Simulation summary

With DFT-HSE06, we obtain for MnRh2Ge4 (space group P4/mmm) a calculated bandgap energy of 0.00 eV.

With SCAN+rVV10, we obtain for InGaAl4Se6 (indium gallium aluminum selenide) (space group Cm) (+2.25% shear, axes [010] and [001]) (remark: doubtful) a CBM effective mass of 0.34 m₀.

With evGW@r2SCAN, we obtain for CaLaAgS2Se (space group Cmcm) (on the lattice of PbLaAgS2Se) a calculated lowest direct bandgap of 3.512 eV.

With PET-OMat-S (machine-learned potential), we obtain for Hf3Zr3GeSi2 (space group P-62m) ((11-20) in-plane biaxial strain of +1.5%) a volume per atom of 19.9 Å³/atom.

Calculations on TaVO4 (tantalum vanadium oxide) (space group Pmc21) with DFT-HSE06 yield a volume per atom of 12.3 Å³/atom.

With DFT-PBEsol, we obtain for Ca2Ir4InGe3 (calcium iridium indium germanide) (space group P-4m2) (under uniaxial strain of -2.4% in the [001] direction) an electronic DOS in a window of about ±0.2 eV centered on the Fermi energy of 0.439 states/eV per atom, a strain energy Es of 2.978 meV/atom and an applied uniaxial stress (σ > 0 for tension) of -2.432 GPa.

Calculations on Y4TiN5 (yttrium titanium nitride) (space group I4/m) with DFT-HSE06 yield a calculated bandgap energy of 0.00 eV.

Calculations on the Fe-Co-Sn compound FeCo2Sn (space group P4/mmm) with SevenNet-0 (machine-learned potential) (remark: doubtful: it relaxed to a cell whose proportions differ from the given one's by over 8%) yield a K0 of 171 GPa.

With LAK, we obtain for NaSrHfNbO6 (space group F-43m) a volume per atom of 13.5 Å³/atom.

With rev-vdW-DF2, we obtain for VTiNbS6 (space group Cm) (-2.25% uniaxial strain along [010]) a magnetic moment per atom of 0.18 μB/atom.

With PBEsol+DMFT, we obtain for the Lu-Co-Al compound LuCoAl4 (space group Cmcm) a maximum long-time d-shell magnetic moment in the paramagnetic phase of 0.044 μ_B, a maximum instantaneous local moment of a d shell of 1.301 μ_B and a quasiparticle mass renormalisation of 1.109.

Calculations on a 2D form of Ge2Bi2Te5 with DFT-r2SCAN yield an electron affinity of 4.17 eV.

With DFT-HSE06, we obtain for TlVF8 (thallium vanadium fluoride) (space group Amm2) (under uniaxial strain of +2% in the [001] direction) a calculated lowest direct bandgap of 4.171 eV, a strain energy Es of 0.365 meV/atom and an applied uniaxial stress (σ > 0 for tension) of 0.598 GPa.

With DFT-r2SCAN, we obtain for Ga2B2N3As (space group R3m) an E_f of -0.36 eV atom⁻¹.

With B1WC, we obtain for Mg2ZnCdO4 (space group C2/m) an optical absorption threshold at 10 per micron of 4.383 eV, a R(589 nm) of 10.02 %, a refractive index at a wavelength of 589 nm of 1.926, a k (589 nm) of 0.000, a refractive index at a wavelength of 193 nm of 2.116 and a k (193 nm) of 0.491.

Calculations on NiTa2Cl12 (nickel tantalum chloride) (space group P-1) (under uniaxial strain of -3.6% in the [100] direction) with rVV10 yield a magnetic moment per atom of 0.13 μB/atom.